Simulation summary

Within AFQMC on cohesion (with the RPA's size correction), Al1 N1 is found to have an atomisation energy per atom calculated with AFQMC of 5.84 eV per atom and a fraction of the cohesive energy due to electron correlation of 34 %. Experimentally, it has a cohesive energy of 5.8 eV per atom (hexagonal, atomization energy from thermochemical data at 298 K).
ordered Hf$_{0.5}$Zr$_{1.5}$C (P$\bar{3}$m1) was studied in DFT-r2SCAN, where its atomic volume equals 17.1 Å³ per atom.
C1 Cs2 F1 K1 O3 (C2) was studied in DFT-r2SCAN, where its formation energy from the elements equals -2.12 eV per atom.
The (10$\bar{1}$1) face of As1 Au1 Ca1 (P6$_{3}$/mmc) was studied in r²SCAN+rVV10, where its E$_{surf}$ equals 0.88 J/m^2.